Calculated properties

Q: What does DFT-PBEsol give for tin antimonide (Sn3Sb2) (space group Pn-3m) (under biaxial strain of +2% in the (001) plane) (remark: doubtful: the k-mesh, or the interpolation on it, may be too coarse)?
A: The DOS near EF (about ±0.2 eV) is 0.348 states/eV per atom.

Q: What does DFT-PBE give for In2NSb (space group P-4m2) (remark: doubtful)?
A: The DOS near EF (about ±0.2 eV) is 0.396 states/eV per atom and the ⟨vF⟩ is 5.446 10⁵ m/s.

Q: What does DFT (LDA) give for cadmium bismuth telluride (Cd2Bi2Te5) (space group P-3m1) (-0.75% [1-100] uniaxial strain) (remark: doubtful)?
A: The DOS near EF (about ±0.2 eV) is 0.076 states/eV per atom.

Q: What does WC give for iron nickel boride (FeNiB) (space group Fmmm) ((010) in-plane biaxial strain of -3%, no out-of-plane cell relaxation)?
A: The DOS near EF (about ±0.2 eV) is 0.875 states/eV per atom, the spin polarization near EF is -8.10 % and the max. atomic spin moment ms is 1.500 μ_B.

Task: estimate the DFT (LDA) result for GaAl2 intermetallic (space group P-3m1) (applied [1-100]–[0001] shear of +3%).
Answer: DOS near EF (about ±0.2 eV) 0.381 states/eV per atom

Q: What does DFT (LDA) give for titanium molybdenum telluride (TiMoTe4) (space group P-6m2) (under biaxial strain of +1.2% in the (0001) plane)?
A: The DOS near EF (about ±0.2 eV) is 0.355 states/eV per atom, the strain energy per atom is 2.461 meV atom⁻¹ and the average of the two in-plane principal stresses (tension taken as positive) is 1.369 GPa.

Q: What does DFT-PBEsol give for La2TiMnS6 (space group Fm-3m)?
A: The DOS near EF (about ±0.2 eV) is 0.429 states/eV per atom and the max. atomic spin moment ms is 2.690 μ_B.

Task: estimate the DFT (LDA) result for Mo2Co intermetallic (space group Fm-3m) (at a pressure of 3 GPa).
Answer: DOS near EF (about ±0.2 eV) 1.229 states/eV per atom and ⟨vF⟩ 3.499 10⁵ m/s